rev-vdW-DF2 gives P absorbed interstitially just under the (100) surface of Ir (1.7 P atoms/nm², lowest-energy site 2.15–4.3 Å below the surface) (remark: the real surface reconstructs, unlike this one; a host atom moved far off its site) a largest displacement of a host atom of 1.39 Å and a strain energy of the host lattice of 3.60 eV.

rev-vdW-DF2 gives N absorbed interstitially just under the (110) surface of W (most favorable subsurface site in the 2.15–4.3 Å depth range for the most weakly adsorbed atom at a coverage of 10.5 N atoms per nm² (6 per supercell), the rest left on the surface) a largest displacement of a host atom (in the cell, from all its N atoms together) of 0.53 Å and a strain energy of the host lattice (in the cell, from all its N atoms together) of 2.87 eV.

rev-vdW-DF2 predicts that F adsorbed on Si/Ti-terminated TiSi(210) (axes b < c < a, the most weakly bound atom of an adsorbed layer of 10.3 F atoms/nm² (10 per cell), with the others left on the surface, most stable site) (remark: metastable, as a structure with a displaced host atom lies lower) has a largest displacement of a host atom (in the cell, from all its F atoms together) of 0.40 Å and a strain energy of the host lattice (in the cell, from all its F atoms together) of 2.49 eV.

rev-vdW-DF2 gives S absorbed interstitially just under the (100) surface of Mo (1.3 S atoms/nm², lowest-energy site 2.15–4.3 Å below the surface) a largest displacement of a host atom of 0.85 Å and a strain energy of the host lattice of 3.57 eV.

rev-vdW-DF2 gives the transition state for F penetration into the Si-terminated IrSi(011) surface (cell axes b < a < c, 1.3 F per nm², between the most stable adsorption site and the most stable site within the top 2.15 Å) (remark: the saddle leads to a state with a displaced host atom) a largest displacement of a host atom of 2.92 Å and a strain energy of the host lattice of 3.19 eV.

rev-vdW-DF2 gives the transition state for diffusion of Si into the Al-terminated Al3Ti(110) surface (1.4 Si atoms/nm², between its most stable site up to 2.15 Å deep and that 2.15 to 5 Å deep) (remark: the saddle leads to a state with a displaced host atom) a largest displacement of a host atom of 4.74 Å and a strain energy of the host lattice of 3.65 eV.

rev-vdW-DF2 predicts that the nitrogen atom adsorbed on the (10-11) surface of ruthenium (1.5 N/nm², most stable site) has a largest displacement of a host atom of 0.07 Å and a strain energy of the host lattice of 0.13 eV.

rev-vdW-DF2 gives N adsorbed on Ni/Si-terminated NiSi(010) (b<a<c axes, N at 1.7 atoms per nm², energetically preferred site) a largest displacement of a host atom of 0.20 Å and a strain energy of the host lattice of 0.17 eV.

rev-vdW-DF2 predicts that the saddle-point configuration for an inward P hop at the Pt(111) surface (2.1 × 10¹⁴ P atoms/cm², between the preferred adsorption site and the preferred site up to 2.15 Å below the surface) (remark: the highest saddle may be that of a move along the surface) has a largest displacement of a host atom of 1.41 Å and a strain energy of the host lattice of 2.48 eV.

rev-vdW-DF2 predicts that the saddle-point configuration for an inward C hop at the Ti(0001) surface (C areal density 1.9 nm⁻², path endpoints: lowest-energy subsurface sites ≤ 2.15 Å and 2.15–4.3 Å deep) (remark: magnetic, but relaxed without spin; a whole plane shifted sideways, so it may depend on the slab's size) has a largest displacement of a host atom of 0.65 Å and a strain energy of the host lattice of 1.60 eV.

rev-vdW-DF2 predicts that subsurface interstitial F under the Ni-terminated δ-Ni2Si(100) surface (axes b < a < c, 1.9 F atoms/nm², most stable site up to 2.15 Å deep) has a largest displacement of a host atom of 0.74 Å and a strain energy of the host lattice of 0.95 eV.

rev-vdW-DF2 gives subsurface interstitial O under the Si-terminated PtSi(011) surface (axes b < a < c, 1.3 O atoms/nm², most stable site up to 2.37 Å deep) (remark: metastable, as a structure with a displaced host atom lies lower) a largest displacement of a host atom of 0.76 Å and a strain energy of the host lattice of 1.45 eV.